vdW-DF-cx predicts that Y2Sc3N5 (I4/mmm) has a calculated energy gap between occupied and unoccupied states of 0.000 eV. RPBE gives Pt6Si3Ge (C2/m) (remark: doubtful: it includes the strain energy of another functional's geometry) an E_form of -0.55 eV per atom. DFT-PBEsol predicts that Si-site Ni (Ni_Si) in Ru2CeSi2 (I4/mmm) (25% Ni substitution) has a lattice constant a of 4.143 Å, a lattice constant c of 9.442 Å, an avg. dopant–NN distance (5 neighbors) of 2.410 Å and a volume change per atom of -2.184 %. rSCAN predicts that Mo-site Nb (Nb_Mo) (next to 6 Se) in Mo2SSe3 (P3m1) (25% Nb substitution) (remark: doubtful) has a M_tot per cell of 0.459 μB and a highest spin magnetic moment among all atomic sites of 0.267 μB. PBE+D3(BJ) predicts that In2SeS (Cm) has a lattice constant a of 16.55 Å, a lattice constant b of 3.961 Å, a lattice constant c of 13.71 Å, a ρ of 5.084 g/cm3, a nearest-neighbor distance averaged over all atoms of 2.582 Å and a conventional-cell β of 97.92 degrees. TPSS predicts that C-site O (O_C) in Si2CGe (Pmm2) (1 out of 8) (remark: doubtful: it includes the strain energy of another functional's geometry) has a ΔE_sub of -3.28 eV. DFT-HSE06 gives the (110) surface of AlN (Fm-3m) (15.7 Å film) an ionisation energy of 5.43 eV. In the lab, AlN (P63mc) shows an ionisation energy of 9.5 eV (air-exposed epitaxial film, unchanged after sputter and anneal, synchrotron ARUPS). DFT-PBEsol predicts that Ga substituting for Sb in half-Heusler NbCoSb (F-43m) (1 in 8) has a mean density of states in a window of roughly ±0.4 eV centred on EF of 1.084 states/eV per atom. DFT-PBE gives neutral interstitial Cu (Cu_i) in SnCdF6 (R-3) (32-atom host supercell, chemical potentials taken from the elemental phases) (remark: doubtful) an E_f of 2.07 eV. DFT-PBEsol predicts that a (100)-oriented surface of rutile-type RuO2 (8.9 Å thick film) has a γ_surf of 1.65 J m⁻². TPSS predicts that Al4NiCo2Ir (Pmmm) (remark: doubtful: it includes the strain energy of another functional's geometry) has an E_form of -0.70 eV per atom. PET-OMAD-S (machine-learned potential) gives the neutral Pd vacancy (V_Pd) in a sheet of PdPtS4 (36-atom host supercell, chemical potentials taken from the elemental phases) an E_f of 2.92 eV. DFT-PBE predicts that the (11-20) surface of AgCuAl (R3m) (4.3 Å film) has a nearest-neighbor distance averaged over all atoms of 2.537 Å, a slab thickness between the outermost nuclei of 2.937 Å and a closest atom–atom distance of 2.399 Å. DFT-r2SCAN predicts that a (100)-oriented surface of Cu2ThGe2 (I4/mmm) (8.3 Å thick film) has a work function Φ of 4.09 eV. DFT-PBE gives a (11-20)-oriented surface of YSeH (P-6m2) (7.6 Å thick film) (remark: doubtful: it includes the strain energy of another functional's geometry) a γ_surf of 0.99 J m⁻². DFT (LDA) gives WN (P6_3mc) (remark: doubtful: it includes the strain energy of another functional's geometry) an E_form of -0.42 eV per atom. Experiment gives WN (phase not stated) a formation enthalpy of -24 kJ/mol. DFT-PBEsol gives a film, in (110) orientation, of AlCu (approx. thickness 10 Å, Au instead of the outermost Al) a work function Φ of 4.67 eV. DFT-r2SCAN predicts that PdPtSi2 (Pmn2_1) has a lattice constant a of 3.564 Å, a lattice constant b of 5.579 Å and a lattice constant c of 6.014 Å. DFT-PBEsol predicts that Nb3TaN4 (Imm2) has a mean density of states in a window of roughly ±0.4 eV centred on EF of 0.200 states/eV per atom. optB88-vdW gives Mo2WTaS8 (P3m1) (remark: doubtful: it includes the strain energy of another functional's geometry) an E_form of -1.09 eV per atom. DFT-r2SCAN predicts that a neutral Pd interstitial in ZrPdSn (F-43m) (24-atom cell) has a maximum change in position of a host atom of 0.068 Å. PBE+D3(BJ) predicts that S-site Se (Se_S) (site 5 of 6) in SnNbHfS6 (P3m1) (1 out of 24) has a mean density of states in a window of roughly ±0.4 eV centred on EF of 0.243 states/eV per atom. DFT-PBEsol gives a (10-10)-oriented surface of Ga3LiNa2S3Se3 (P31m) (5.6 Å thick film) (remark: doubtful: the cells may differ in a second way, such as a distortion that only some of them made, so their differences needn't come from the stated change) an ionisation energy of 5.37 eV. DFT-PBEsol predicts that a (010)-oriented surface of Ti2SiGe (C2/m) (7.3 Å thick film) has a work function Φ of 4.17 eV. GFN1-xTB (tight binding) predicts that Sn2GeSi5 (Pm) has a V/N of 24.5 Å3/atom. DFT-PBE predicts that Ga2In3P2As3 (R3m) has a shear modulus (VRH average) of 29.67 GPa, a Hill-averaged Young's modulus of 75.61 GPa, an elastic stiffness coefficient c11 of 97.73 GPa, an elastic stiffness coefficient c12 of 37.87 GPa, an elastic stiffness coefficient c13 of 29.41 GPa and an elastic stiffness coefficient c33 of 113.4 GPa. DFT-r2SCAN gives a (001)-oriented surface of rock-salt ScN (4.5 Å thick film) (remark: doubtful: it includes the strain energy of another functional's geometry) a γ_surf of 1.32 J m⁻². DFT (LDA) predicts that PtNi2Cu2Al5 (P3m1) has a mean density of states in a window of roughly ±0.2 eV centred on EF of 0.318 states/eV per atom, a shear modulus (VRH average) of 68.40 GPa, a Hill-averaged Young's modulus of 177.3 GPa, an elastic stiffness coefficient c11 of 237.7 GPa, an elastic stiffness coefficient c12 of 107.3 GPa and an elastic stiffness coefficient c13 of 92.26 GPa. DFT (LDA) predicts that a (11-20)-oriented surface of AlGaP2 (P3m1) (7.6 Å thick film) has a γ_surf of 0.94 J m⁻². DFT-PBE gives the (110) surface of TiAu4 (I4/m) (9.1 Å film) (remark: doubtful: it includes the strain energy of another functional's geometry) a γ_surf of 1.26 J m⁻². DFT (LDA) predicts that a neutral Al antisite on the Mg site (Al_Mg) in Al2Mg (P-3m1) (cell size N_atoms = 27) (remark: doubtful) has a mean density of states in a window of roughly ±0.4 eV centred on EF of 0.372 states/eV per atom. DFT-PBEsol gives I-site Se (Se_I) in KI (Immm) (1-in-16 doping, with -2.25% equibiaxial strain parallel to (110)) a ΔE_sub of 2.70 eV.